Simulation summary

At the DFT (r2SCAN) level, SiO2 [I-43m] shows a rigidity modulus of 24.1 GPa, a Young's modulus of elasticity of 51.3 GPa, a ν of 0.06, a density of 1.77 g/cm3, a hydrostatic bulk modulus of 19.6 GPa and an A^U of 0.25. When SiO2 (amorphous) is measured, the Poisson's ratio is 0.17. When SiO2 (amorphous, fused quartz) is measured, the shear modulus is 31 GPa (293 K), the Young's modulus is 70 GPa and the density is 2200 kg/m³, or 2.2 g/cm³ (298 K). When SiO2 (amorphous, fused silica) is measured, the bulk modulus is 37 GPa (298 K, adiabatic). At the DFT (r2SCAN) level, monoclinic Ti2Ni3Pt4 [C2/m] shows a rigidity modulus of 93.1 GPa, a Young's modulus of elasticity of 246 GPa, a ν of 0.32, a density of 14.2 g/cm3, a hydrostatic bulk modulus of 230 GPa and an A^U of 0.73. At the DFT (r2SCAN) level, tetragonal Ag2MnInS4 [I-4] shows a rigidity modulus of 11.1 GPa, a Young's modulus of elasticity of 31.4 GPa, a ν of 0.41, a density of 4.62 g/cm3, a hydrostatic bulk modulus of 60.9 GPa and an A^U of 1.8. At the r2SCAN+rVV10 level, monoclinic C8H10BaN2O7 [C2/c] shows a rigidity modulus of 12.9 GPa, a Young's modulus of elasticity of 34.2 GPa, a ν of 0.33, a density of 2.40 g/cm3, a hydrostatic bulk modulus of 31.9 GPa and an A^U of 0.73. At the DFT (r2SCAN) level, monoclinic Ca2YVO6 [P2_1/c] shows a rigidity modulus of 79.1 GPa, a Young's modulus of elasticity of 203 GPa, a ν of 0.28, a density of 4.28 g/cm3, a hydrostatic bulk modulus of 157 GPa and an A^U of 0.33. According to DFT (r2SCAN), orthorhombic ZnV2S4 [Ima2] has a rigidity modulus of 45.2 GPa, a Young's modulus of elasticity of 117 GPa, a ν of 0.29, a density of 3.91 g/cm3, a hydrostatic bulk modulus of 93.8 GPa and an A^U of 0.27. According to DFT (r2SCAN), double perovskite Ca3WO6 has a rigidity modulus of 69.5 GPa, a Young's modulus of elasticity of 177 GPa, a ν of 0.28, a density of 5.18 g/cm3, a hydrostatic bulk modulus of 131 GPa and an A^U of 0.22. At the DFT (r2SCAN) level, tetragonal La2RhAl4Ge2 [I4/mmm] shows a rigidity modulus of 54.9 GPa, a Young's modulus of elasticity of 136 GPa, a ν of 0.24, a density of 5.61 g/cm3, a hydrostatic bulk modulus of 85.7 GPa and an A^U of 0.08. At the DFT (r2SCAN) level, trigonal Ta3VC2As2 [P3m1] shows a rigidity modulus of 135 GPa, a Young's modulus of elasticity of 338 GPa, a ν of 0.25, a density of 11.7 g/cm3, a hydrostatic bulk modulus of 223 GPa and an A^U of 0.30. According to DFT (r2SCAN), V5Mo2Ir [I4/mmm] has a rigidity modulus of 106 GPa, a Young's modulus of elasticity of 279 GPa, a ν of 0.31, a density of 9.62 g/cm3, a hydrostatic bulk modulus of 248 GPa and an A^U of 0.47. According to DFT (r2SCAN), tetragonal La2CuAu3Al4 [P-4m2] has a rigidity modulus of 37.8 GPa, a Young's modulus of elasticity of 101 GPa, a ν of 0.33, a density of 8.49 g/cm3, a hydrostatic bulk modulus of 101 GPa and an A^U of 0.31. According to DFT (r2SCAN), orthorhombic ZrAu4 [Pnma] has a rigidity modulus of 43.1 GPa, a Young's modulus of elasticity of 119 GPa, a ν of 0.37, a density of 16.2 g/cm3, a hydrostatic bulk modulus of 156 GPa and an A^U of 0.71. According to r2SCAN+rVV10, monoclinic C11H15ClN4 [P2_1] has a rigidity modulus of 4.2 GPa, a Young's modulus of elasticity of 11.5 GPa, a ν of 0.35, a density of 1.35 g/cm3, a hydrostatic bulk modulus of 12.9 GPa and an A^U of 0.87. At the r2SCAN+rVV10 level, rhombohedral Ba2PCl [R-3m] shows a rigidity modulus of 18.4 GPa, a Young's modulus of elasticity of 46.4 GPa, a ν of 0.26, a density of 4.07 g/cm3, a hydrostatic bulk modulus of 31.2 GPa and an A^U of 0.77. When Ba2PCl (R-3m) is measured, the density is 4.01 g/cm³ (anti-α-NaFeO2 type). At the DFT (r2SCAN) level, orthorhombic Ca2Nb2O7 [Cmc2_1] shows a rigidity modulus of 53.7 GPa, a Young's modulus of elasticity of 139 GPa, a ν of 0.30, a density of 4.39 g/cm3, a hydrostatic bulk modulus of 108 GPa and an A^U of 1.9. Experimentally, Ca2Nb2O7 (phase not stated) has a density of 4.39 g/cm³. At the DFT (r2SCAN) level, rhombohedral Sc4Ni2Rh [R-3m] shows a rigidity modulus of 44.9 GPa, a Young's modulus of elasticity of 117 GPa, a ν of 0.30, a density of 5.33 g/cm3, a hydrostatic bulk modulus of 96.7 GPa and an A^U of 1.0.